{"formula": "isolated Mo adatom on Pt(111) under 3% biaxial compressive strain", "xc": "r2SCAN+rVV10", "remark": "this method missed its lab check on metal adatoms; the program warned about an electronic state; functionals disagree on its spin", "adsorption energy from the free atom (negative if bound) [eV]": -4.118}
{"formula": "tetragonal GeO₂", "case": "Os dopant on a Ge site, in its lowest form at each charge", "xc": "HSE06", "remark": "the spin is unsure; the supercell may bias an open shell's anisotropy; not checked against measurements", "slope of the formation energy with tensile biaxial strain in the (001) plane (charge +1, Fermi level at the valence band top) [meV/%]": -72, "slope of the formation energy with tensile strain under uniaxial stress along [100] (charge +1, Fermi level at the valence band top) [meV/%]": -20}
{"formula": "CH₂OH adsorbed on the Ir(100) surface", "xc": "rev-vdW-DF2", "remark": "this method missed its lab check; some starts fell apart, so it may be short-lived", "formation energy (against CH4(g), H2O(g) and H2(g)) [eV]": 0.57}
{"formula": "Si-I", "case": "Zn at a substitutional site paired with Zn at a substitutional site, net spin 1 μB at charge -1 and 0 μB at charge -2", "xc": "HSE06", "mass-weighted displacement ΔQ between the charge states (-1/-2) [amu^½ Å]": 0.95, "largest displacement of an atom between the charge states (-1/-2) [Å]": 0.05}
{"formula": "diamond (C)", "case": "Be at a substitutional site paired with Si at a substitutional site, charge -1, spin 1/2, about C3v symmetry, nucleus: C with 3 C at 1.51 to 1.53 Å and 1 Be at 1.61 Å, 2.51 Å from the atom with the most spin, mean of 3 alike", "xc": "r2SCAN on HSE06 geometries", "net spin on the atom (in its Voronoi cell) [electrons]": 0.062}
{"formula": "gaseous CHF2CHF2", "case": "name: 1,1,2,2-tetrafluoroethane", "xc": "binary-encounter-Bethe (BEB) theory on G0W0 levels//ωB97X-D3(BJ)", "remark": "not checked against measurements", "total electron-impact ionization cross section at 200 eV [Å²]": 7.74, "total electron-impact ionization cross section at 500 eV [Å²]": 5.11, "total electron-impact ionization cross section at 1000 eV [Å²]": 3.26}
{"formula": "grain boundary diffusion of Sn along the Σ5 (210)[001] symmetric tilt grain boundary in fcc Rh", "xc": "PBEsol", "remark": "the same calculation in r2SCAN missed its lab check", "migration barrier of the pair of substitutional Sn and a vacancy on Rh sites (along [001]) [eV]": 1.75, "migration barrier of the pair of substitutional Sn and a vacancy on Rh sites (along [1-20]) [eV]": 2.31, "migration barrier of the Sn interstitial or interstitialcy (along [001]) [eV]": 1.50, "migration barrier of the Sn interstitial or interstitialcy (along [1-20]) [eV]": 1.99}
{"formula": "gaseous ScCl2(NiPr2)", "case": "name: dichloro(diisopropylamido)scandium", "xc": "binary-encounter-Bethe (BEB) theory on G0W0 levels//ωB97X-D3(BJ)", "remark": "not checked against measurements", "electron-impact ionization rate coefficient (Maxwellian electrons, kT = 2 eV) [m³/s]": 7.4e-16, "electron-impact ionization rate coefficient (Maxwellian electrons, kT = 3 eV) [m³/s]": 6.1e-15, "electron-impact ionization rate coefficient (Maxwellian electrons, kT = 5 eV) [m³/s]": 4.1e-14, "electron-impact ionization rate coefficient (Maxwellian electrons, kT = 10 eV) [m³/s]": 2.1e-13}
{"formula": "ordered Hf₀.₅Zr₀.₅O₂", "sg": "Pc, monoclinic", "case": "Mg dopant on a Hf site paired with a W dopant on a Hf site, an ordered alloy, in its lowest form at each charge", "xc": "DD-r2SCAN", "remark": "the supercell may bias an open shell's anisotropy; not checked against measurements", "lowest principal value of the elastic dipole (positive if it expands the crystal) (charge -2, Fermi level at the valence band top) [eV]": -4.7, "middle principal value of the elastic dipole (positive if it expands the crystal) (charge -2, Fermi level at the valence band top) [eV]": 1.4, "highest principal value of the elastic dipole (positive if it expands the crystal) (charge -2, Fermi level at the valence band top) [eV]": 3.0}
{"formula": "initial complex formed between NbCl₅ and CH₃CH₂OH in the gas phase before protolytic cleavage to Nb(CH₃CH₂O)Cl₄ and HCl", "case": "singlet", "xc": "ωB97M-V//ωB97X-D3(BJ)", "remark": "not checked against measurements", "enthalpy at 298 K relative to the separated reactants [kJ/mol]": -84.7}
{"formula": "amorphous SiBCN network in which 8% of the atoms are hydrogen (simulation cell Si₂₈B₂₄N₅₄C₈H₁₀)", "case": "reaction B-N + HBr → B-Br + H-N of one molecule with one B-N bond, at one 1.44 Å bond picked as typical, with the attacked B bonded to 2 N and 1 C, and the leaving N to 2 B and 1 Si at angles of 98° and 129° to the bond", "xc": "r2SCAN+rVV10", "remark": "the glass is a bond-switching model; this glass's gap and easiest reactions may be those of defects; the attacked bond doesn't fully break", "theoretical gap of the cell at Γ (at the transition state) [eV]": 2.79, "theoretical gap of the cell at Γ (in the product) [eV]": 2.64}
{"formula": "uncovered (0001) surface of the hexagonal phase of La₂O₃", "case": "ordered monolayer of the sulfonic acid C18H38O3S (R-SO3H → RSO3* + H*, R = octadecyl, H* on a surface anion), 3.74 molecules per nm², 2 per cell", "xc": "rev-vdW-DF2", "remark": "this kind of calculation missed its lab check; such tilts were far too large; includes a rearrangement of the surface", "mean tilt of the tails from the surface normal [degrees]": 47.5}
{"formula": "zinc-blende InP", "case": "Cr diffusing interstitially, path: the lowest for long-range travel, charge +1", "xc": "HSE06", "migration barrier [eV]": 0.73}
{"formula": "Ti_i in amorphous Al₃O₃N", "case": "mean over cells' lowest sites", "xc": "r2SCAN+rVV10 on r2SCAN geometries", "remark": "not checked against measurements; a learned potential made the glass", "transition level above valence band (+4/+3) [eV]": 1.65, "transition level above valence band (+3/+2) [eV]": 1.93}
{"formula": "β-Si3N4", "sg": "P63/m", "case": "O on N's site next to a vacancy of N, on the N site with 3 Si neighbours at a mean 1.73 Å and the N site with 3 Si neighbours at a mean 1.74 Å, net spin 0 μB at charge +2 and 1 μB at charge +1, in a metastable form at charge +2", "xc": "HSE06 + one-dimensional multiphonon theory", "remark": "one charge is never the lowest (negative U); the pair isn't bound at some charges; other routes probably dominate; depends on where the coupling is taken; such values missed their lab check badly, and real capture can be far faster", "direct multiphonon capture cross-section at 300 K (hole capture at charge +1) [cm²]": 8e-21, "direct multiphonon capture cross-section at 150 K (hole capture at charge +1) [cm²]": 5.4e-22, "direct multiphonon capture cross-section at 450 K (hole capture at charge +1) [cm²]": 2.9e-20, "direct multiphonon capture coefficient at 300 K (hole capture at charge +1) [cm³/s]": 9.3e-14, "activation energy of the capture cross-section near 300 K (hole capture at charge +1) [eV]": 0.09}
{"formula": "tetragonal SrTiO₃", "sg": "I4/mcm, tetragonal", "case": "Pt dopant on a Ti site, net spin 0 μB at charge 0 and 1 μB at charge -1", "xc": "DD-r2SCAN", "remark": "depends on the cell's size; may include a distortion of the host itself", "mass-weighted displacement ΔQ between the charge states (0/-1) [amu^½ Å]": 3.20, "largest displacement of an atom between the charge states (0/-1) [Å]": 0.28}
{"formula": "gas-phase dissociative electron attachment e⁻ + Se(NH2)(NEt2) → Se(NH2)⁻ + NEt2", "xc": "ωB97M-V//ωB97X-D3(BJ)", "remark": "not checked against measurements", "thermochemical threshold energy at 0 K [eV]": 0.57}
{"formula": "amorphous oxide of Ga and Zn in the atomic ratio 1:1", "case": "O atom (bonded to 2 Ga and 1 Zn; 3.03 Å from the defect) at interstitial H (charge -1; as H on metal; nearest metals Zn at 1.6 Å, Zn at 1.6 Å, Ga at 2.7 Å, Ga at 3.0 Å and Ga at 3.4 Å)", "xc": "LAK on r2SCAN geometries", "remark": "such values missed their lab check; a learned potential made the glass; usually not the lowest form at this charge; includes a lasting rearrangement of the glass", "quadrupole coupling C_Q of ¹⁷O [MHz]": 4.80}
{"formula": "SnO", "sg": "P4/nmm, tetragonal", "case": "(001) cleavage, litharge structure, cut between atomic planes 2.48 Å apart, with Sn outermost on both sides", "xc": "r2SCAN+rVV10", "remark": "on a k-mesh that may miss the band edges", "theoretical band gap (at a rigid opening of 0.15 Å) [eV]": 0.10, "theoretical band gap (at a rigid opening of 0.3 Å) [eV]": 0.15, "theoretical band gap (at a rigid opening of 0.45 Å) [eV]": 0.18, "theoretical band gap (at a rigid opening of 0.6 Å) [eV]": 0.22, "theoretical band gap (at a rigid opening of 0.8 Å) [eV]": 0.25, "theoretical band gap (at a rigid opening of 1.05 Å) [eV]": 0.28}
{"formula": "cubic CeO₂", "case": "Sc dopant on a Ce site, net spin 2 μB at charge +1 and 1 μB at charge 0", "xc": "DD-r2SCAN", "remark": "the same atoms are lower as another defect; such values missed their lab check", "effective phonon energy (charge +1, along the +1/0 configuration coordinate) [meV]": 30, "relaxation energy (charge 0, from the geometry of charge +1) [eV]": 1.30, "Huang Rhys factor (charge 0, from the geometry of charge +1)": 37, "effective phonon energy (charge 0, along the +1/0 configuration coordinate) [meV]": 32}
{"formula": "alpha-Al₂O₃", "case": "Ga dopant on an Al site paired with a Ga dopant on an Al site, charge -1, spin 1/2, about C1 symmetry, nucleus: Ga with 4 O at 1.98 to 2.27 Å, part of the defect and with the most spin", "xc": "DD-PBE0 on HSE06 geometries", "remark": "this charge is never the stable one", "quadrupole coupling eQVzz/h of ⁶⁹Ga [MHz]": 21.9, "net spin on the atom (in its Voronoi cell) [electrons]": 0.444}
{"formula": "gas-phase reaction Ti(OMe)4 → Ti(OMe)3 + OMe", "xc": "a collision-limit estimate on ωB97M(2)//PBE0-D3(BJ)", "remark": "not checked against measurements", "log10 of an upper bound on the high-pressure rate constant in s⁻¹ (200 °C)": -23.5, "log10 of an upper bound on the high-pressure rate constant in s⁻¹ (300 °C)": -15.9, "log10 of an upper bound on the high-pressure rate constant in s⁻¹ (400 °C)": -10.6}
{"formula": "the aqueous cleavage of the Ge-N bond of GeF3-NHGe(OH)3 (a cluster model of the oxidised surface of a nitride of Ge) by HCl", "case": "3 further explicit waters, etchant at 1 mol/L, its parts already together, associative path", "xc": "ωB97M-V/C-PCM//B3LYP-D4", "remark": "this method missed its lab check; in ωB97M-V/SMD it lies below a neighboring minimum, so is no barrier from that side", "Gibbs energy of the first transition state relative to the separated reactants (Ge-Cl forms, 25 °C) [kJ/mol]": 23.4, "Gibbs energy of the fourth transition state relative to the separated reactants (H transfer, 25 °C) [kJ/mol]": -42.7}
{"formula": "V_As defect in the interface region of HfO₂ on GaAs(110)", "case": "5.0 Å into the GaAs from interface 1, the upper (110) face of GaAs against HfO2, at a site bonded to 4 Ga", "xc": "r2SCAN", "remark": "one site in one model; shallow levels aren't counted; the defect moves or rebonds away from this site", "stable charge with the Fermi level at the VBM of GaAs [e]": 1, "stable charge with the Fermi level at the CBM of GaAs [e]": -3}
{"formula": "magnesium at the coincidence-lattice interface between the (001) faces of W and TiN", "case": "one solute atom per 0.80 nm², matched at 8:9 surface cells, rotated by 45°, TiN strained by -0.2% and -0.2%", "xc": "r2SCAN", "remark": "not checked against measurements; an idealized interface, with no sites tried inside the TiN", "free-surface segregation energy from a substitutional site in bulk W (negative if bound) (solute on the W fracture surface) [eV]": -3.24}
{"formula": "CoH(PF₃)₄(ads) → CoH(PF₃)₃(ads) + PF₃(ads) on the Si-terminated (111) surface of CoSi₂ at a CH₃ precoverage of 4.0 nm⁻²", "case": "1.49 nm² cell", "xc": "RPBE//rev-vdW-DF2", "remark": "the barrier may be too high, as the path starts above the reactants' lowest state; the layer rearranges into a higher form than its reference, and a lower one may exist; the reactant is unbound in this method, so this means little", "activation barrier from the adsorbed reactant [eV]": 2.21}
{"formula": "m-HfO₂", "case": "Ti dopant on a Hf site paired with interstitial N, net spin 0 μB at charge +1 and 1 μB at charge 0, in a metastable form at charge 0", "xc": "HSE06", "remark": "one charge is never the lowest (negative U); such energies were too low in their lab check", "vertical emission energy if radiative (electron capture at charge +1) [eV]": 1.18, "vertical photoionization energy (electron release from charge 0) [eV]": 3.08}
{"formula": "third transition state in the aqueous oxidation of the Si-H bond of SiH(GeH3)(OH)-H (a cluster model of SiGe) by peracetic acid", "case": "3 further explicit waters, etchant at 1 mol/L, multistep oxidation; at this point: H-O forms, Si-H breaks, O-O breaks and 3 H transfers", "xc": "ωB97M-V/SMD//B3LYP-D4", "Si-H Wiberg bond order (bond to the leaving group)": 0.59, "intrinsic atomic orbital charge on the central Si [e]": 0.99, "intrinsic atomic orbital charge on the leaving H [e]": -0.16}
{"formula": "adsorbed SiCl₃ on Si-terminated Mo₃Si(110) carrying 14.8 pre-adsorbed F per nm²", "case": "1.35 nm² cell", "xc": "optB88-vdW//rev-vdW-DF2", "remark": "the same calculation in rev-vdW-DF2 missed its lab check on clean surfaces; the surface itself rearranges; the layer rearranges into a higher form than its reference, and a lower one may exist; the layer has a lower arrangement that the search missed; may include a further rebuilding of the surface", "formation energy (against HCl(g), SiH4(g) and H2(g)) [eV]": -2.71, "change in adsorption energy from the clean surface (positive if weaker) [eV]": 1.11}
{"formula": "gaseous InCl3(PMe3)", "case": "name: trichloro(trimethylphosphine)indium", "xc": "G0W0@ωB97X-D3(BJ)//ωB97X-D3(BJ)", "remark": "not checked against measurements", "binding energy of occupied level 8 (counted from the highest, with levels of like energy grouped) [eV]": 15.6, "binding energy of occupied level 9 (counted from the highest, with levels of like energy grouped) [eV]": 16.3, "binding energy of occupied level 10 (counted from the highest, with levels of like energy grouped) [eV]": 16.7, "binding energy of occupied level 11 (counted from the highest, with levels of like energy grouped) [eV]": 19.3, "binding energy of occupied level 12 (counted from the highest, with levels of like energy grouped) [eV]": 23.2, "binding energy of occupied level 13 (counted from the highest, with levels of like energy grouped) [eV]": 23.2}
{"formula": "the aqueous cleavage of the Si-C bond of Si(OH)3-C6H5 (a cluster model of a low-k film, as made or after a plasma) by HF", "case": "3 further explicit waters, etchant at 1 mol/L, direct path with no adduct", "xc": "PBE0-D3(BJ)/SMD//B3LYP-D4", "remark": "this method missed its lab check; the change with temperature is unreliable", "log10 of the Eyring rate per bond in s⁻¹ (80 °C, 1 mol/L of etchant)": -7.1}
{"formula": "rhombohedral Bi₂Se₃", "case": "C dopant on a Se site, on the 6c site with 3 Bi neighbours at a mean 2.85 Å", "xc": "r2SCAN+rVV10", "remark": "this charge state isn't settled", "Bader charge of the C atom (defect charge +6) [e]": -0.59, "Bader charge of the C atom (defect charge +5) [e]": -0.64, "Bader charge of the C atom (defect charge +4) [e]": -0.64, "Bader charge of the C atom (defect charge -1) [e]": -1.04, "Bader charge of the C atom (defect charge -2) [e]": -1.26}